We ran rev-vdW-DF2 on the Sc(C2H5)Br2* fragmentation step giving ScBr2* + C2H5* on an Al3Sc(111) slab with an Al/Sc mixed termination and found that its transition-state Sc–C bond length for the bond being broken is 3.03 Å, its abs(ν$_{imag}$) at the TS, rigid slab is 102 1/cm, its q$_{ads}$(TS), net Bader charge is -0.63 e and its ΔE$_{ZPE}$‡ for the forward reaction is -0.02 eV.